DFT results

r²SCAN gives Mg$_4$HfN$_4$ [Pnnm, no. 58] a formation energy per atom of -1.19 eV atom⁻¹.
r2SCAN+rVV10 gives Mn$_6$C$_2$N [I4$_1$/amd, no. 141] a formation energy per atom of -0.17 eV atom⁻¹.
r²SCAN gives W$_3$CrPt$_8$ [Fmmm, no. 69] a formation energy per atom of -0.34 eV atom⁻¹.
r2SCAN+U gives In$_2$MoO$_5$ [Cmcm, no. 63] a formation energy per atom of -1.89 eV atom⁻¹.
r2SCAN+U predicts that LiFeP2O7 [P-1] has a formation energy per atom of -2.23 eV atom⁻¹.
r²SCAN predicts that FeCoIrPt [P4$_2$/mmc, no. 131] has a formation energy per atom of -0.16 eV atom⁻¹.
r2SCAN+rVV10 gives FeCoRuSi [F-43m] a formation energy per atom of -0.42 eV atom⁻¹.
r2SCAN+rVV10 gives Pt$_2$TeSe$_4$ [Fd$\bar{3}$m, no. 227] a formation energy per atom of -0.08 eV atom⁻¹.
r2SCAN+U predicts that BaLaMnF$_7$ [P$\bar{1}$, no. 2] has a formation energy per atom of -3.95 eV atom⁻¹.
r2SCAN+U gives Ni2CoMoO6 [Cmmm, orthorhombic] a formation energy per atom of -1.25 eV atom⁻¹.
r2SCAN+rVV10 gives Cu$_4$(SO$_4$)Se [P4/nbm, no. 125] a formation energy per atom of -0.65 eV atom⁻¹.
r2SCAN+rVV10 gives Ge5Se4S [Cc] a formation energy per atom of -0.25 eV atom⁻¹.
r2SCAN+rVV10 predicts that MgSiO$_2$(TeO$_3$) [C2/c, no. 15] has a formation energy per atom of -2.36 eV atom⁻¹.
r2SCAN+rVV10 gives ZnGe$_2$P$_2$ [C2, no. 5] a formation energy per atom of -0.22 eV atom⁻¹.
r2SCAN+U gives Ni$_2$HfO$_5$ [Cmcm, no. 63] a formation energy per atom of -1.90 eV atom⁻¹.
r²SCAN gives Ta4Fe4Ru4Al3Sn [P-43m] a formation energy per atom of -0.41 eV atom⁻¹.